Simulation summary

SCAN run on WSeTe, atomically thin sheet, two monolayers stacked with a 180° twist, tellurium over hollow sites (remark: doubtful) finished: ionization energy = 5.46 eV
LDA run on molybdenum diselenide (MoSe2), atomically thin sheet finished: ionization energy = 5.40 eV
HSE06 run on SbBiSeTe2, atomically thin sheet (remark: doubtful) finished: ionization energy = 5.37 eV
LDA run on Bi2SeTe2, atomically thin sheet, bilayer, parallel stacking, Te over Se (remark: doubtful) finished: ionization energy = 5.84 eV
LDA run on WSSe, atomically thin sheet, bilayer, parallel stacking, S over Se (remark: doubtful) finished: ionization energy = 4.69 eV
r2SCAN+rVV10 run on indium monotelluride (InTe), atomically thin sheet, double layer, interlayer rotation 180°, Te at the In top site finished: ionization energy = 5.30 eV
rev-vdW-DF2 run on LuTlPI, sheet, two layers, turned 180°, Tl over Lu (remark: doubtful) finished: ionization energy = 5.52 eV
LDA+U run on cobalt dioxide (CoO2), atomically thin sheet, two stacked monolayers, same orientation, oxygen above deeper-lying oxygen finished: ionization energy = 8.51 eV
BLYP run on indium monosulfide (InS), atomically thin sheet finished: ionization energy = 6.20 eV
optB88-vdW run on tungsten disulfide (WS2), atomically thin sheet, 180°-twisted bilayer, S-on-S stacking finished: ionization energy = 5.76 eV
PBEsol run on molybdenum ditelluride (MoTe2), atomically thin sheet, 180°-twisted bilayer, Te-on-Te stacking finished: ionization energy = 4.88 eV
HSE06 run on MoSeTe, atomically thin sheet (remark: doubtful) finished: ionization energy = 5.92 eV
LDA run on ZrSSe, atomically thin sheet, 180°-twisted bilayer, S-on-S stacking finished: ionization energy = 5.98 eV
PBE+D3(BJ) run on tin disulfide (SnS2), atomically thin sheet, bilayer, parallel stacking, S over Sn finished: ionization energy = 6.74 eV
LDA run on WTe2, sheet finished: ionization energy = 4.96 eV
PBE+D3(BJ) run on Hf2N2IBr, atomically thin sheet (remark: doubtful) finished: ionization energy = 5.30 eV